Computed values

Task: estimate the rev-vdW-DF2 result for the surface step SiH3CH3(ads) → CH3(ads) + SiH3(ads) on Co/Si-terminated CoSi(100) with a preadsorbed iPr-amd coverage of 1.3 nm⁻² (1.56 nm² cell, iPr-amd: N,N'-diisopropylacetamidinate) (remark: the barrier may be too high, as the path starts above the reactants' lowest state).
Answer: C-Si distance in the transition state (breaking bond) 2.82 Å, magnitude of the transition state's imaginary frequency (rigid slab) 105 cm-1, net Bader charge on the adsorbate in the transition state -0.51 e and zero-point correction to the forward barrier -0.05 eV